Simulation summary

SiMe2Cl2 adsorbed on bare Rh(111), coverage 1.01 per nm², reacted: split into SiC2H6Cl (on Rh) and Cl (on Rh), 1 Si-Cl bond opened; vdW-DF2 (remark: the same calculation in r2SCAN+rVV10 missed its lab check; other products may be lower); reactive adsorption energy from the gas (negative if exothermic): -1.17 eV
3-hexyne adsorbed on amorphous Si3N4 with 4.3 NH2 and 4.3 NH per nm², coverage 0.86 per nm², reacted: 1 of its C on 1 N, 1 of its C on 1 Si, inserted into a surface bond, and in the surface 1 Si-N bond opened; ωB97M-V//r²SCAN+rVV10 (remark: not checked against measurements; one small patch, and a learned potential made the glass; the surface is metastable, as it has a lower form; other products may be lower); reactive adsorption energy from the gas (negative if exothermic): -1.58 eV
SiMe3(NHSiMe3) adsorbed on bare NiSi(010), in the setting Pnma, whose b is the shortest axis, coverage 0.44 per nm², reacted: split into SiC3H9 (on Si) and SiC3H10N (on Si), 1 Si-N bond opened; vdW-DF2 (remark: not checked against measurements; the thin slab distorts; the surface is metastable, as it has a lower form; other products may be lower); reactive adsorption energy from the gas (negative if exothermic): -1.16 eV
F2 adsorbate on Si–CH3-functionalized α-cristobalite SiO2(101) (Si–CH3: 4.9 nm⁻²), coverage 0.61 per nm², reacted: split into CH3F (with CH3 from the surface, unbound) and F (on Si), 1 F-F bond opened; ωB97M-V//r²SCAN+rVV10 (remark: not checked against measurements; other products may be lower); reactive adsorption energy from the gas (negative if exothermic): -6.44 eV
HF adsorbed on hydroxylated MgO(111), with 13.1 bridging OH per nm², coverage 1.09 per nm², reacted: split into F (on Mg) and OH2 (with OH from the surface, unbound), 1 F-H bond opened; RPBE-D3//r²SCAN+rVV10 (remark: not checked against measurements; other products may be lower); reactive adsorption energy from the gas (negative if exothermic): -1.42 eV
SiH3(NMe2) adsorbed on Si(100)-(2×1), with one F on each dimer atom, coverage 0.85 per nm², reacted: split into SiC2H8NF (with F from the surface, unbound) and H (on Si), 1 Si-H bond opened; r²SCAN+rVV10 (remark: not checked against measurements; other products may be lower); reactive adsorption energy from the gas (negative if exothermic): -1.20 eV
W(NtBu)2(NMe2)2 adsorbed on bare cubic TaN(100), distorted, coverage 0.65 per nm², reacted: split into WC10H24N3 (on N and Ta) and C2H6N (on Ta), 1 W-N bond opened; rev-vdW-DF2 (remark: the same calculation in r2SCAN+rVV10 missed its lab check; the thin slab distorts; the surface is metastable, as it has a lower form; other products may be lower); reactive adsorption energy from the gas (negative if exothermic): -4.41 eV
GeCl4 adsorbed on bare α-Al2O3(0001), coverage 0.73 per nm², reacted: split into GeCl3 (on Al and O) and Cl (on Al), 1 Ge-Cl bond opened; ωB97M-V//r²SCAN+rVV10 (remark: not checked against measurements; other products may be lower); reactive adsorption energy from the gas (negative if exothermic): -1.99 eV
SF6 on Mo(110) bearing a (2×1) half layer of O at threefold sites, coverage 0.89 per nm², reacted: split into SF3 (on O) and 3 × F (on Mo), 3 S-F bonds opened; r²SCAN+rVV10 (remark: not checked against measurements; other products may be lower); reactive adsorption energy from the gas (negative if exothermic): -4.49 eV
CO adsorption complex on OH-covered amorphous InGaZnO4, with 6.9 OH groups/nm², coverage 0.86 per nm², reacted: CHO2 (with OH from the surface, on In and Zn); RPBE-D3//r²SCAN+rVV10 (remark: not checked against measurements; one small patch, and a learned potential made the glass; the surface is metastable, as it has a lower form; other products may be lower); reactive adsorption energy from the gas (negative if exothermic): -0.25 eV
BCl3 adsorbed on bare β-Mo2N(001), coverage 0.69 per nm², reacted: split into B (on Mo) and 3 × Cl (on Mo), 3 B-Cl bonds opened; rev-vdW-DF2 (remark: the same calculation in r2SCAN+rVV10 missed its lab check; the surface is metastable, as it has a lower form; other products may be lower); reactive adsorption energy from the gas (negative if exothermic): -5.14 eV
HCl adsorbed on fluorinated monoclinic HfO2(001), with 7.6 bridging F per nm², coverage 0.95 per nm², reacted: split into Cl (on Hf) and H (on O), 1 Cl-H bond opened; rev-vdW-DF2//r²SCAN+rVV10 (remark: not checked against measurements; one of several forms of this termination; the surface is metastable, as it has a lower form); reactive adsorption energy from the gas (negative if exothermic): -1.18 eV
SiMe2Cl2 adsorbed on bare anatase TiO2(101), coverage 0.86 per nm², reacted: split into SiC2H6Cl (on O and Ti) and Cl (on Ti), 1 Si-Cl bond opened; RPBE-D3//r²SCAN+rVV10 (remark: not checked against measurements; other products may be lower); reactive adsorption energy from the gas (negative if exothermic): -1.14 eV
MeSH adsorbed on W(110), with half a layer of O in threefold hollows (2×1), coverage 0.88 per nm², reacted: split into CH3S (on W) and H (on W), 1 S-H bond opened; RPBE (remark: not checked against measurements; other products may be lower); reactive adsorption energy from the gas (negative if exothermic): -1.43 eV
Sn(NMe2)4 adsorbed on bare InP(110), coverage 0.68 per nm², reacted: split into SnC6H18N3 (on In) and C2H6N (on P), 1 Sn-N bond opened; ωB97M-V//r²SCAN+rVV10 (remark: the same calculation in r2SCAN+rVV10 missed its lab check; other products may be lower); reactive adsorption energy from the gas (negative if exothermic): -2.61 eV
benzaldehyde adsorbed on Si0.5Ge0.5(100)-(2×1), with one H on each dimer atom, coverage 0.82 per nm², reacted: C7H7O (with H from the surface, on Si); ωB97M-V//r²SCAN+rVV10 (remark: not checked against measurements; one random arrangement of the alloy; other products may be lower); reactive adsorption energy from the gas (negative if exothermic): -1.87 eV